DFT results

r2SCAN+rVV10 run on clean Ru(0001) surface, RuO4 adsorbed on a full inhibitor layer of butanal (bound by butanal → C4H7O* + ½ H2; 3.8 per nm²), less one molecule per cell,, lateral cell area: 1.57 nm² finished: shortest distance from the molecule's O to the surface's Ru = 1.91 Å, height of the precursor's Ru above the undisturbed layer's top heavy atom = -1.6 Å, net Bader charge of the adsorbed molecule = -1.44 e